First-principles data

Within r2SCAN meta-GGA, PbMgSnHgTe4 in P2/m is found to have a ρ_calc of 7.202 g/cc, a mean nearest-neighbour (NN) spacing of 3.073 Å, a lattice parameter along the a axis of 7.649 Å, a cell parameter along the b axis of 4.418 Å, a cell length c of 7.680 Å and a β (conventional cell) of 109.5 °.

Within r2SCAN meta-GGA, CuLa2 in Pnnm is found to have a ρ_calc of 5.908 g/cc, a mean nearest-neighbour (NN) spacing of 2.905 Å, a lattice parameter along the a axis of 6.716 Å, a cell parameter along the b axis of 7.399 Å, a cell length c of 3.861 Å and a mean bond length between the Cu site and its 6 nearest neighbours of 2.961 Å.

Within HSE06 hybrid DFT, aluminium arsenate (AlAsO4) in F-43m is found to have a ρ_calc of 2.306 g/cc, a mean nearest-neighbour (NN) spacing of 1.670 Å, a lattice parameter along the a axis of 7.818 Å and a mean bond length between the As site and its 4 nearest neighbours of 1.658 Å. Experimentally, AlAsO4 (trigonal, P3121) has a density of 3.25 g/cm³ (298 K).

AlCdSbTe in R3m was studied in r2SCAN meta-GGA, where its ρ_calc equals 5.042 g/cc, its mean nearest-neighbour (NN) spacing equals 2.701 Å, its lattice parameter along the a axis equals 4.463 Å, its cell length c equals 22.27 Å and its average distance from the Te site to the atoms in its nearest-neighbour shell equals 2.659 Å.